## α-cristobalite SiO2(101) with 4.9 Q3 silanols (single Si-OH) per nm², reaction O-Hf(MeCp)2(OMe)* + H2O → O-Hf(MeCp)2(OH)* + MeOH (co-reactant's ligand exchange; following O-H* + Hf(MeCp)2Me(OMe) → O-Hf(MeCp)2(OMe)* + CH4; the grafted Hf is bonded to one O of the surface), A = 1.63 nm² per surface cell
RPBE//r²SCAN+rVV10 results
remark: not checked against measurements
adsorption energy before reaction, E(adsorbed) − E(separated): -0.36 eV
overall reaction energy, from separated reactants to separated products: -0.14 eV
energy of the separated products relative to the separated reactants, at the best site found: -0.41 eV
reaction energy ΔE, separated reactants → adsorbed products (before desorption): 0.34 eV
desorption energy E_des (gaseous product): -0.48 eV